Computed values

CdHgSTe [R3m] | Stillinger-Weber (force field) | shear modulus (Hill average): 20.70 GPa | Young's modulus (Hill average): 54.71 GPa | elastic constant C11: 79.92 GPa | elastic constant C12: 38.36 GPa | elastic constant C13: 34.36 GPa | elastic constant C33: 85.63 GPa